DFT results

Task: estimate the HSE06 result for V_O+F near the interface of the HfO2/SiO2/Si(001) stack (model 2) (d = 0.0 Å into Si, interface 1: upper Si(001)/SiO2) (remark: one site in one model; not checked against measurements).
Answer: E(products) − E(reactants) for passivation by atom exchange with molecular F2, with εF at silicon midgap -3.52 eV and HF passivation energy E_pass with 1/2 H2 evolved (EF = Ev + Eg/2 of Si, exothermic if negative) -0.61 eV